Calculated properties

Mn4Ir2Zn2C (P4/mmm)
functional: r2SCAN
magnetocrystalline anisotropy field from self-consistent r2SCAN calculations: -11.4 T
magnetic hardness parameter κ (self-consistent r2SCAN): 0.00
upper bound on (BH)_max from self-consistent r2SCAN: 0 kJ/m³
r²SCAN-calculated μ_0M_s: 1.35 T

Fe2P (diiron phosphide) (P-62m)
functional: r2SCAN
magnetocrystalline anisotropy field from self-consistent r2SCAN calculations: 3.5 T
upper bound on (BH)_max from self-consistent r2SCAN: 247 kJ/m³
r²SCAN-calculated μ_0M_s: 1.12 T

HfFe3 (R-3m)
functional: r2SCAN
magnetocrystalline anisotropy field from self-consistent r2SCAN calculations: -1.4 T
magnetic hardness parameter κ (self-consistent r2SCAN): 0.00
upper bound on (BH)_max from self-consistent r2SCAN: 0 kJ/m³
r²SCAN-calculated μ_0M_s: 1.27 T

Ta4Mn5CoAl2 (C2/m)
functional: r2SCAN
magnetocrystalline anisotropy field from self-consistent r2SCAN calculations: 43.4 T
magnetic hardness parameter κ (self-consistent r2SCAN): 10.04
upper bound on (BH)_max from self-consistent r2SCAN: 9 kJ/m³
r²SCAN-calculated μ_0M_s: 0.22 T